Computed values

Within r2SCAN meta-GGA, an In atom (neighbours O at 2.10, 2.12, 2.14, 2.22, 2.36 and 2.46 Å; nearest metal Zn at 3.07 Å; 3.0 Å from the defect) at an O vacancy (charge +2; the missing O was bonded to 2 In and 1 Ga; nearest metals In at 2.5 Å, Ga at 3.0 Å, In at 3.0 Å, Zn at 3.1 Å and In at 3.3 Å) in a-InGaZnO4 at a low density of 5.53 g/cm³ (remark: such values missed their lab check, which had only other elements; a learned potential made the glass) is found to have an indium-115 quadrupolar coupling C_Q of 288 MHz and a quadrupole asymmetry parameter η of 0.07.